Relaxed structures from a DFT study of a free-standing (010) film of 6 cation layers cut from antipolar orthorhombic (Pbca) HfO2; indexed on a 10.0 × 5.2 × 5.0 Å cell, with 2 HF taken up on each face per 50 Å² cell

They can include metastable forms, forms that only their symmetry keeps from distorting, and reference structures, such as a clean host or a free molecule. Many lattices were held, and may come from another functional. Learned potentials proposed many of the starting structures, and made any amorphous part.

A film (4 F, 4 H, 24 Hf and 48 O atoms), relaxed in r2SCAN+rVV10:
80
Lattice="5.0416 0 0 0 9.9764 0 0 0 31.1" pbc="T T F"
H 0.366 4.488 6.981
H 1.631 8.848 7.595
F 2.565 5.274 7.841
O 2.335 9.479 7.843
F 4.897 0.324 7.865
O 0.089 4.6 7.894
O 2.298 2.49 8.169
O 0.312 7.578 8.185
Hf 3.604 3.724 8.968
Hf 3.91 8.73 8.952
Hf 1.342 1.091 9.134
Hf 1.162 6.088 9.158
O 4.629 2.146 9.721
O 2.967 7.112 9.688
O 4.969 4.808 10.33
O 2.585 9.805 10.329
O 2.461 4.736 10.379
O 0.044 9.71 10.38
O 2.003 2.16 10.908
O 0.543 7.131 10.932
Hf 3.816 1.152 11.436
Hf 3.749 6.137 11.445
Hf 1.195 3.82 11.813
Hf 1.318 8.818 11.817
O 4.396 2.906 12.308
O 3.167 7.897 12.296
O 0.052 0.239 12.866
O 2.465 5.223 12.864
O 2.571 0.258 13.014
O 4.986 5.247 13.015
O 1.86 2.904 13.58
O 0.658 7.896 13.583
Hf 3.737 3.848 14.064
Hf 3.82 8.837 14.063
Hf 1.255 1.156 14.43
Hf 1.263 6.145 14.429
O 4.401 2.104 14.897
O 3.16 7.092 14.894
O 5.032 4.766 15.5
O 2.525 9.752 15.5
O 2.511 4.765 15.598
O 0.004 9.752 15.597
O 1.88 2.104 16.2
O 0.639 7.092 16.204
Hf 3.776 1.156 16.667
Hf 3.783 6.145 16.668
Hf 1.217 3.848 17.033
Hf 1.299 8.838 17.035
O 4.381 2.904 17.517
O 3.179 7.896 17.514
O 0.051 0.258 18.084
O 2.466 5.248 18.083
O 2.573 0.239 18.232
O 4.986 5.223 18.234
O 1.876 2.907 18.79
O 0.647 7.897 18.801
Hf 3.716 3.821 19.284
Hf 3.839 8.819 19.28
Hf 1.296 1.153 19.661
Hf 1.229 6.138 19.652
O 4.524 2.161 20.188
O 3.065 7.132 20.166
O 4.983 4.737 20.718
O 2.566 9.712 20.717
O 2.449 4.809 20.768
O 0.065 9.805 20.768
O 2.109 2.147 21.376
O 0.447 7.114 21.41
Hf 3.684 6.089 21.939
Hf 3.864 1.092 21.963
Hf 1.085 3.725 22.129
Hf 1.39 8.732 22.145
O 4.82 2.492 22.928
O 2.835 7.579 22.912
F 2.377 0.325 23.232
O 2.61 4.603 23.204
F 0.045 5.276 23.257
O 4.857 9.482 23.254
H 4.153 8.85 23.503
H 2.883 4.496 24.119

A film (4 F, 4 H, 24 Hf and 48 O atoms), relaxed in r2SCAN+rVV10:
80
Lattice="5.0416 0 0 0 9.9764 0 0 0 30.1" pbc="T T F"
H 0.833 3.962 6.995
H 1.654 8.952 6.993
O 0.147 4.555 7.346
O 2.34 9.544 7.346
F 4.903 0.341 7.362
F 2.625 5.33 7.361
O 2.21 2.593 7.685
O 0.277 7.582 7.685
Hf 3.626 3.767 8.453
Hf 3.902 8.755 8.453
Hf 1.331 1.122 8.641
Hf 1.156 6.11 8.641
O 4.59 2.163 9.196
O 2.939 7.151 9.197
O 4.954 4.845 9.828
O 2.574 9.833 9.828
O 2.453 4.756 9.876
O 0.033 9.744 9.876
O 1.964 2.174 10.422
O 0.524 7.161 10.423
Hf 3.797 1.18 10.94
Hf 3.732 6.168 10.94
Hf 1.184 3.854 11.312
Hf 1.304 8.842 11.311
O 4.377 2.939 11.796
O 3.153 7.928 11.796
O 0.038 0.267 12.362
O 2.451 5.255 12.362
O 2.558 0.288 12.512
O 4.972 5.276 12.512
O 1.845 2.937 13.079
O 0.644 7.925 13.079
Hf 3.724 3.879 13.561
Hf 3.807 8.867 13.561
Hf 1.241 1.186 13.926
Hf 1.248 6.175 13.927
O 4.386 2.134 14.392
O 3.145 7.122 14.392
O 5.019 4.795 14.997
O 2.512 9.783 14.997
O 2.499 4.795 15.094
O 5.033 9.783 15.094
O 1.865 2.134 15.699
O 0.625 7.122 15.699
Hf 3.762 1.187 16.164
Hf 3.77 6.175 16.164
Hf 1.204 3.879 16.53
Hf 1.287 8.867 16.53
O 4.367 2.937 17.012
O 3.166 7.925 17.011
O 0.039 0.289 17.579
O 2.453 5.277 17.579
O 2.56 0.267 17.729
O 4.973 5.256 17.729
O 1.857 2.94 18.295
O 0.634 7.929 18.294
Hf 3.706 3.855 18.779
Hf 3.826 8.842 18.779
Hf 1.278 1.181 19.15
Hf 1.213 6.17 19.15
O 4.486 2.175 19.668
O 3.047 7.163 19.669
O 4.977 4.757 20.215
O 2.556 9.745 20.215
O 2.436 4.846 20.263
O 0.056 9.834 20.263
O 2.071 2.164 20.894
O 0.42 7.152 20.893
Hf 3.854 1.123 21.45
Hf 3.68 6.111 21.451
Hf 1.109 3.769 21.638
Hf 1.384 8.756 21.638
O 4.732 2.596 22.404
O 2.798 7.581 22.406
F 2.388 0.341 22.73
O 2.673 4.554 22.745
F 0.109 5.331 22.73
O 4.866 9.548 22.745
H 3.36 3.958 23.091
H 4.182 8.959 23.107

A film (4 F, 4 H, 24 Hf and 48 O atoms), relaxed in r2SCAN+rVV10:
80
Lattice="5.0416 0 0 0 9.9764 0 0 0 30.1" pbc="T T F"
H 0.852 3.974 6.998
H 1.669 8.957 7.006
F 4.92 0.352 7.368
O 0.166 4.565 7.352
F 2.644 5.339 7.367
O 2.357 9.552 7.352
O 2.23 2.603 7.692
O 0.296 7.593 7.692
Hf 3.645 3.777 8.459
Hf 3.92 8.766 8.459
Hf 1.349 1.131 8.646
Hf 1.175 6.12 8.647
O 4.609 2.173 9.203
O 2.958 7.161 9.202
O 4.973 4.855 9.833
O 2.592 9.843 9.834
O 2.473 4.766 9.881
O 0.051 9.754 9.882
O 1.982 2.184 10.428
O 0.543 7.172 10.428
Hf 3.815 1.191 10.946
Hf 3.751 6.179 10.946
Hf 1.202 3.864 11.317
Hf 1.322 8.852 11.317
O 4.395 2.949 11.802
O 3.171 7.938 11.801
O 0.055 0.277 12.368
O 2.469 5.265 12.367
O 2.575 0.298 12.517
O 4.99 5.286 12.517
O 1.862 2.947 13.085
O 0.662 7.935 13.085
Hf 3.741 3.889 13.566
Hf 3.824 8.877 13.566
Hf 1.258 1.196 13.932
Hf 1.266 6.184 13.931
O 4.403 2.144 14.397
O 3.163 7.132 14.396
O 5.036 4.805 15.002
O 2.529 9.793 15.002
O 2.516 4.805 15.099
O 0.008 9.793 15.099
O 1.881 2.144 15.704
O 0.642 7.132 15.704
Hf 3.779 1.196 16.169
Hf 3.787 6.185 16.169
Hf 1.22 3.889 16.535
Hf 1.303 8.877 16.535
O 4.383 2.947 17.016
O 3.182 7.935 17.016
O 0.055 0.299 17.583
O 2.469 5.287 17.583
O 2.576 0.277 17.733
O 4.989 5.266 17.733
O 1.874 2.951 18.299
O 0.65 7.939 18.299
Hf 3.723 3.865 18.783
Hf 3.843 8.853 18.783
Hf 1.294 1.191 19.154
Hf 1.229 6.18 19.154
O 4.502 2.185 19.672
O 3.062 7.173 19.673
O 4.993 4.767 20.219
O 2.572 9.756 20.219
O 2.452 4.857 20.267
O 0.072 9.845 20.267
O 2.087 2.174 20.898
O 0.435 7.163 20.897
Hf 3.87 1.133 21.454
Hf 3.696 6.121 21.454
Hf 1.125 3.779 21.641
Hf 1.4 8.767 21.641
O 4.748 2.606 22.409
O 2.815 7.592 22.409
F 2.401 0.353 22.732
O 2.689 4.565 22.748
F 0.125 5.342 22.732
O 4.878 9.555 22.748
H 3.376 3.969 23.093
H 4.193 8.963 23.102
